Calculated properties

We ran HSE06-D3(BJ)//r2SCAN+rVV10 on a full inhibitor layer of butanethiol (bound by BuSH + NH2* → C4H9S* + NH3) on aminated m-HfO₂(001) slab carrying bridge-bonded NH₂ (3.8 nm⁻²) and bridge-bonded OH (3.8 nm⁻²) (inhibitor coverage 3.8 nm⁻² (molecules), 1.06 nm² cell) (remark: r2SCAN+rVV10 missed its lab check on layers' densities and losses; the slab has a lower form) and found that its average energy change of the reaction per molecule is -0.58 eV and its energy change on re-adsorption of the most loosely bound inhibitor molecule is -0.70 eV.

When a full inhibitor layer of acetic acid (bound by AcOH → C2H3O* + O* + ½ H2) on bare Mo(110) slab (inhibitor coverage 3.9 nm⁻² (molecules), 1.54 nm² cell) is calculated with RPBE//r2SCAN+rVV10 (remark: r2SCAN+rVV10 missed its lab check on layers' densities and losses; the first product reacted further), the average energy change of the reaction per molecule is -1.87 eV and the energy change on re-adsorption of the most loosely bound inhibitor molecule is -1.18 eV.